{"compound": "bare β-Si3N4 (10-10) surface", "system": "Hf atom (bonded to 4 N, and to N of the surface) of intact adsorbed Hf(NMe2)4, coverage 0.76 per nm²", "method": "r²SCAN+rVV10", "remark": "at best metastable, as a reacted form is lower; a bond of the surface opens", "shortest Hf–N bond [Å]": 1.96, "longest Hf–N bond length [Å]": 2.25, "Hf–N bond length to the surface [Å]": 2.57, "height along the surface normal, measured from the adsorbate-free slab's topmost heavy atom [Å]": 2.8}
{"compound": "SiO2 (amorphous, 4.1 surface F per nm²)", "system": "Hf atom (bonded to 4 N, and to O of the surface) of intact adsorbed Hf(NEtMe)4, coverage 0.69 per nm²", "method": "r²SCAN+rVV10", "remark": "one small patch, and a learned potential made the glass; the surface is metastable, as it has a lower form", "shortest Hf–N bond [Å]": 2.01, "longest Hf–N bond length [Å]": 2.33, "Hf–O bond length to the surface [Å]": 2.26, "height along the surface normal, measured from the adsorbate-free slab's topmost heavy atom [Å]": 1.7}